SSb₂SeTe [R3m]; PBE+D3(BJ); E_form -0.26 eV per atom
BInN₂ [P6̄m2]; optB88-vdW; E_form 1.08 eV per atom